First-principles data

## Cu2Ba3Si4 (C2/m)
HSE06 results
computed band gap: 0.00 eV

## Ba2RuAlO6 (R-3m), neutral Al vacancy (site 2 of 2), 40-atom cell, from the pure elements
r²SCAN results
remark: not the ground state
formation energy: 8.64 eV